First-principles data

1. bare W(110) surface, reaction Mo(CO)6 → Mo(CO)6* (between the inhibitors) at a full inhibitor layer of 2,2,6,6-tetramethyl-3,5-heptanedione (enol) (bound by Hthd → C11H19O2* + ½ H2; 1.3 per nm²), surface cell area 1.48 nm²: rev-vdW-DF2//r2SCAN+rVV10 (remark: not checked against measurements) reaction energy from the separated reactants to the adsorbed products -3.16 eV
2. free-standing ZrO2 slab (parent phase: antipolar orthorhombic Pbca, orientation: (010), cation layers: 5), orientation given in the axes of a 10.1 × 5.3 × 5.1 Å cell, both faces clean: r2SCAN+rVV10 (remark: not checked against measurements) CN_eff (cation layer 1 from the surface, two-face average) 5.2, CN_eff (cation layer 2 from the surface, two-face average) 6.7, CN_eff (cation layer 3 from the surface, two-face average) 6.9
3. RbAu4In6 (space group #187), r2SCAN-optimized geometry: r2SCAN + SOC areal ballistic conductance for transport normal to the (0001) plane 0.497 ×10¹⁵ S/m², areal ballistic conductance for transport normal to the (10-10) plane 0.338 ×10¹⁵ S/m², areal ballistic conductance for transport normal to the (11-20) plane 0.342 ×10¹⁵ S/m², areal ballistic conductance for transport normal to the (10-11) plane 0.463 ×10¹⁵ S/m²
4. pair of neutral Sr and Te atoms in vacuum, lowest-energy electronic state found: scalar-relativistic r2SCAN energy gap between the two lowest electronic configurations found at 0.8 Å 0.79 eV, energy gap between the two lowest electronic configurations found at 0.9 Å 0.76 eV, energy gap between the two lowest electronic configurations found at 1 Å 0.72 eV, energy gap between the two lowest electronic configurations found at 1.1 Å 0.67 eV, energy gap between the two lowest electronic configurations found at 1.2 Å 0.12 eV, energy gap between the two lowest electronic configurations found at 1.3 Å 0.60 eV
5. low-density a-InGaZnO4 (ρ = 4.75 g/cm³), Ga atom (neighbours O at 1.82, 1.83 and 1.91 Å; nearest metal Zn at 2.96 Å; 1.91 Å from the defect) with the most spin in its sphere at an O vacancy (charge +1; the missing O was bonded to 1 In, 2 Ga and 1 Zn; nearest metals Ga at 1.9 Å, Ga at 2.1 Å, In at 2.3 Å, Zn at 2.5 Å and Ga at 2.9 Å): r2SCAN (remark: not checked against measurements; a learned potential made the glass; this method's Ga and In couplings were 30 to 70% too small in two measured radicals; the isotropic part lacks core polarization; this form is never the stable one in HSE06) isotropic hyperfine parameter for ⁶⁹Ga 2313 MHz, ⁶⁹Ga principal HFCC (smallest in magnitude) 2250 MHz, ⁶⁹Ga hyperfine tensor eigenvalue of second-largest magnitude 2251 MHz, largest-magnitude principal value of the ⁶⁹Ga hyperfine tensor 2438 MHz
6. In-Ga-Zn oxide (amorphous, 1:1:4 metal atomic ratio), Zn atom (bonded to 3 O and 1 H; to 4 O without the defect; 1.73 Å from the defect) at an O vacancy holding two H (charge 0; as two H on metals; the missing O was bonded to 1 Ga and 2 Zn; nearest metals Zn at 1.8 Å, Zn at 1.9 Å, Ga at 2.4 Å, Zn at 3.3 Å and Ga at 3.3 Å): r2SCAN (remark: not checked against measurements; a learned potential made the glass; with the core hole its sign may differ) initial-state zinc 1s core-electron binding energy minus its mean value in the film without defects 1.06 eV, initial-state Zn 1s core-level binding energy shift relative to the same atom in the defect-free structure 0.85 eV
7. breaking of the Si-N bond by F⁻(aq) in silicon nitride modeled as the cluster Si(NHSiH3)2(OH)-NHSiH3, 3 extra explicit H2O, [etchant] = 1 M, associative pathway: ωB97M-V/SMD//B3LYP-D4 (remark: this method missed its lab check; in ωB97M-V/SMD it lies below a neighboring minimum, so is no barrier from that side) G(TS2) − G(separated reactants) for H transfer at 25 °C 61.1 kJ/mol, Gibbs free energy of TS3 (Si-N bond cleavage and H transfer) relative to the separated reactants at 25 °C 64.0 kJ/mol
8. single S atom adsorbed on an a-Al2O3 slab bearing 7.2 OH per square nanometre, coverage 0.90 per nm², reacted: SOH (with OH from the surface, on Al): RPBE-D3//r2SCAN+rVV10 (remark: not checked against measurements; one small patch, and a learned potential made the glass; the surface is metastable, as it has a lower form; other products may be lower) reaction energy for chemisorption from the gas, with reaction at the surface (negative = exothermic) -1.57 eV
9. H-terminated Si(001)-(2×1) under +3.0% in-plane strain, reaction SiH4(g) + H* → SiH3* + H2(g) (exchange with a surface group; the molecule's Si atom gives one of its own H atoms to the leaving group, and takes the surface's) at a surface Si atom, 2.51 nm² supercell: rev-vdW-DF2//r2SCAN+rVV10 (remark: not checked against measurements) ΔE_ads before reaction (negative if bound) -0.22 eV, energy of reaction between isolated reactants and isolated products -0.21 eV, reaction energy from separated reactants to adsorbed products, before desorption -0.23 eV, energy cost of desorbing the gaseous product from the surface 0.02 eV
10. clean Si0.25Ge0.75(001)-2×1, band of the Si-Ge stretch of GeH3 bonded to Si (mixed with the motion of the slab's own bonds; one mode per cell) at the reacting site after the step GeH4(g) → GeH3* + H* (at the two atoms of one dimer (bare Si and bare Si)), 2.5 nm² surface cell: r2SCAN+rVV10 (remark: the product may have lower forms) average interatomic distance in the bonds that stretch 2.370 angstrom, Cartesian interatomic force constant along the bond 8.7 eV/Å², share of the assigned vibration in the band 49 %
11. the reaction Al(C2H5)Br* → AlBr* + C2H5* on Al-terminated γ-TiAl(110): harmonic transition-state theory on RPBE//rev-vdW-DF2 log10 k_fwd (s⁻¹) at 200 °C 7.4, log10 k_fwd (s⁻¹) at 300 °C 8.2, log10 k_fwd (s⁻¹) at 400 °C 8.8, log10 kb (s⁻¹ per site, unit coverages) at 300 °C 10.3
12. surface reaction HN(CH3)2_ads → CH3NHCH2_ads + H_ads on single-crystal Ru(0001): RPBE//rev-vdW-DF2 (remark: not checked against measurements) reaction energy with each species adsorbed separately -0.08 eV
13. Cl-adsorbed Ni(111) (θ = 9.6 Cl/nm², initially adsorbate-free surface), removal of one surface atom as NiCl2(g), 0.62 nm² supercell: RPBE//r2SCAN+rVV10 (remark: not checked against measurements; an upper bound; its electronic state is in doubt) ΔE_rem (minimum over sites found, any ligands supplied by the surface) -0.70 eV
14. gas-phase reaction BH2(OH) → BH + H2O: PBE0-D3(BJ) (remark: not checked against measurements; the saddle lies below the separated products) HTS − H_reactants at 298 K, single step 468.6 kJ/mol, one-step entropy change on activation at 298 K and 1 bar 12 J/(mol K)
15. ZrSiO4 (space group I41/amd), interstitial H, charge +1: r2SCAN (remark: such values missed their lab check) initial-state O 1s core-level shift ΔEB with respect to the perfect crystal for the atom at 1.0 Å from the defect centre 2.28 eV, initial-state O 1s core-level shift ΔEB with respect to the perfect crystal for the atom at 1.9 Å from the defect centre 0.54 eV, initial-state O 1s core-level shift ΔEB with respect to the perfect crystal for the atom at 2.3 Å from the defect centre 0.37 eV, O 1s binding-energy shift from the defect-free crystal in the initial-state approximation (average of 2 atoms 2.4 Å from the defect center) 0.30 eV, initial-state O 1s core-level shift ΔEB with respect to the perfect crystal for the atom at 2.5 Å from the defect centre 0.43 eV, initial-state O 1s ΔBE referenced to the defect-free host (1 atom, distance to defect center 2.9 Å, algebraic minimum over 2 nonequivalent sites at that distance) 0.33 eV
16. interstitial Cr inside the layer in free-standing monolayer 2H-MoTe2: dielectric-dependent range-separated hybrid r2SCAN (remark: such values missed their lab check) (-/0) acceptor level above the valence band 1.42 eV, (-/0) acceptor level below the conduction band 0.48 eV, defect level ε(0/-1) with respect to the vacuum level -3.98 eV